- cubic CdS (F$\bar{4}$3m), vanadium-on-cadmium substitution: DFT-HSE06 nearest-neighbour distance d$_{NN}$ of V (neighbour: S), charge +1 2.36 Å, off-center displacement of V (charge state +1) 0.03 Å, nearest-neighbour distance d$_{NN}$ of V (neighbour: S), charge 0 2.46 Å, off-center displacement of V (charge state 0) 0.09 Å